Simulation summary

## BaCa(CO3)2 (P21/m), at 300 K
r2SCAN results
κL along b in a single 100 nm grain: 1.6 W m-1 K-1
intragrain lattice thermal conductivity along c for a grain size of 100 nm: 0.99 W m-1 K-1

## Sr3PaO6 (R-3)
HSE06 results
maximum absolute site-projected moment within O spheres: 0.22 Bohr magnetons

## GeNbSe4 (P21)
r2SCAN+rVV10 results
shortest Se–Se bond length: 2.29 Å
nearest-neighbour bond length d(Ge–Se): 2.42 Å
nearest-neighbour bond length d(Nb–Se): 2.62 Å

## Na3SrEu2BiSb2 (Amm2)
r2SCAN+rVV10 shifted to the HSE06 gap results
lowest photon energy with direct absorption coefficient α_dir ≥ 10 μm⁻¹: 2.02 eV

## Nd2Ti2O5S2 (I4/mmm), fluorine at the sulfur position, under the most favorable growth conditions for the defect
r2SCAN with HSE06 band edges results
remark: further charges may be stable
ΔEf(q = 0) with the Fermi energy at the VBM: 0.59 eV

## La2Rh3IrGe4 (P-4m2), 193Ir Mössbauer effect
r2SCAN results
nuclear quadrupole splitting of Ir: 0.83 mm/s
Vzz(Ir): 5.37 ×10²¹ V/m²
Ir quadrupolar asymmetry parameter ηQ: 0.00

## Ba2YReO6 (Fm-3m)
r2SCAN results
ΘCW: 163 K
expt.: Curie-Weiss temperature = -616 K (double perovskite)

## KTP-type RbTiO(PO4), barium at the rubidium position, 4a position (0.12, 0.78, 0.25), optimal growth conditions for forming this defect
r2SCAN with HSE06 band edges results
remark: further charges may be stable
ΔEf(q = 0) with the Fermi energy at the VBM: 0.00 eV

## CoS2O6F2 (P-3), at 300 kelvin
r2SCAN+U+rVV10 results
lattice thermal conductivity along the a axis: 3.2 W m-1 K-1
b-direction phonon thermal conductivity kph: 3.2 W m-1 K-1
c-axis phonon thermal conductivity kph: 0.92 W m-1 K-1

## MgTe (R3m)
r2SCAN+rVV10 results
square root of the c-axis mean-square displacement (MSD) of Mg at 298 K: 0.147 Å
rms thermal displacement of Mg atoms normal to the c axis at 298 K: 0.144 Å
square root of the c-axis mean-square displacement (MSD) of Te at 298 K: 0.134 Å
rms thermal displacement of Te atoms normal to the c axis at 298 K: 0.134 Å

## orthorhombic MgTi2O5(110) on top of sillenite-type Bi12GeO20(100)
r2SCAN+rVV10 results
interface separation energy: 0.92 J/m2
interface dipole: 1.60 eV

## Zn2OsCl8 (P-1)
r2SCAN+rVV10 results
electron effective mass: 13.00 m_0

## YAuBi2 (I4/mmm)
r2SCAN+rVV10 results
Vzz(Au): -4.25 ×10²¹ V/m²
Au quadrupolar asymmetry parameter ηQ: 0.00
absolute value of eQV_zz/h at the gold nucleus: 56.2 MHz
position of the highest-frequency peak in the gold NQR spectrum: 28.1 MHz

## La2IrZn3Ga4 (P-4m2), 193Ir Mössbauer effect
r2SCAN results
nuclear quadrupole splitting of Ir: -2.81 mm/s
Vzz(Ir): -18.3 ×10²¹ V/m²
Ir quadrupolar asymmetry parameter ηQ: 0.00

## VGe2/H-terminated diamond(100) metal-semiconductor junction
r2SCAN results
interfacial energy per unit area (γ_int): 1.51 J/m2

## Sr3Ir4Zn4 (I-43m)
r2SCAN results
absolute value of eQV_zz/h at the iridium nucleus: 474 MHz
position of the highest-frequency peak in the iridium NQR spectrum: 237 MHz

## Ba3Te2S (P-3m1)
HSE06+SOC results
relaxation-time-normalized electrical conductivity of the undoped crystal parallel to the a axis at 900 K: 2.5e-05 ×10¹⁸ per Ω m s
c-axis electrical conductivity per relaxation time σ/τ of the undoped material at 900 K: 1.9e-05 ×10¹⁸ per Ω m s

## Ni(O2)F (C2221)
r2SCAN+U results
rms vibrational amplitude of F in the a direction at 298 K: 0.094 Å
rms vibrational amplitude of F in the b direction at 298 K: 0.096 Å
square root of the c-axis mean-square displacement (MSD) of F at 298 K: 0.094 Å

## TbIrSi (Pnma), 193Ir Mössbauer effect
r2SCAN results
nuclear quadrupole splitting of Ir: -2.43 mm/s
Vzz(Ir): -13.8 ×10²¹ V/m²
Ir quadrupolar asymmetry parameter ηQ: 0.97

## TlAlGeS3 (P21/m), manganese at the germanium position, under the most favorable growth conditions for the defect
r2SCAN with HSE06 band edges results
remark: further charges may be stable
ΔEf(q = +2) with the Fermi energy at the VBM: 1.52 eV
ΔEf(q = 0) with the Fermi energy at the VBM: 0.62 eV
ΔEf(q = -1) with the Fermi energy at the VBM: 1.43 eV

## ZnS (P3m1), holes
HSE06+SOC results
S (900 K, doping 1e+18 cm⁻³): 724 μV/K
S (900 K, doping 1e+19 cm⁻³): 526 μV/K
S (900 K, doping 1e+21 cm⁻³): 152 μV/K

## Rb3CePu2S6 (C2/m)
r2SCAN+rVV10 shifted to the HSE06 gap results
n(589 nm) at 4° from the a axis: 2.21

## AgVO3·H2O (Pnma), chlorine at the oxygen position, 4c site (0.2, 0.25, 0.23), most favorable growth conditions for this defect
r2SCAN+rVV10 with HSE06 band edges results
remark: further charges may be stable
ΔEf(q = +1) with the Fermi energy at the VBM: -0.71 eV

## insoluble anhydrite (CaSO4), at 300 kelvin
r2SCAN results
lattice thermal conductivity κL: 6.2 W m-1 K-1
lattice thermal conductivity without isotope scattering: 6.2 W m-1 K-1
phonon thermal conductivity for a grain size of 100 nm: 5.0 W m-1 K-1
thermal diffusivity α (lattice only): 2.9 mm²/s
anharmonic phonon linewidth as a percentage of phonon frequency (weighted by heat capacity): 1.4
expt.: thermal conductivity = 4.8 W/(m K) (anhydrite, approximate value for rock-forming mineral)

## ScFeGa2 (Cmcm)
r2SCAN+SOC results
magnetic anisotropy constant K: 0.11 MJ/m³
magnetocrystalline anisotropy energy: 0.042 meV per magnetic atom
magnetocrystalline anisotropy field μ₀H_A: 0.67 T
dimensionless magnetic hardness (κ): 0.92
theoretical (BH)_max: 31 kJ/m³

## AgCu3O2 (R-3m), silver interstitial, under the most favorable growth conditions for the defect
r2SCAN with HSE06 band edges results
ΔEf(q = +1) with the Fermi energy at the VBM: 0.12 eV

## Li4FeGeO6 (C2)
r2SCAN+SOC results
orbital moment μL of Fe with magnetisation parallel to [101]: 0.007 Bohr magnetons
μ_orb of Fe (spins ∥ b): 0.006 Bohr magnetons

## FeCl2 (C2/m)
r2SCAN+U+rVV10 shifted to the HSE06 gap results
lowest photon energy with direct absorption coefficient α_dir ≥ 1 μm⁻¹: 3.64 eV
calculated absorption threshold measured from the band-gap energy: 0.61 eV
lowest photon energy with direct absorption coefficient α_dir ≥ 10 μm⁻¹: 5.24 eV
optical absorption coefficient for vertical transitions at a wavelength of 589 nm: 0.00 per μm
ideal solar cell efficiency η (thickness L = 0.5 μm, direct absorption): 1.3 %

## GeBi2Te4 on GaS
HSE06 with a spin-orbit shift results
calculated Eg(GaS): 3.297 eV
calculated Eg(GeBi2Te4): 0.532 eV

## CdZnSe2 (Pmn21)
r2SCAN+rVV10 and r2SCAN results
hole polaron effective mass: 0.63 m_0

## ZnS2O6F2 (P-3), at 300 K
r2SCAN+rVV10 results
median group velocity of heat-carrying phonons along the direction of lowest thermal conductivity: 1.3 km/s
median lifetime of heat-carrying phonons along the direction of lowest thermal conductivity: 6.4 ps

## ZnInGaO4 (R3m), hafnium at the indium position
r2SCAN with HSE06 band edges results
remark: further charges may be stable
(+/0) CTL above the VBM: 2.98 eV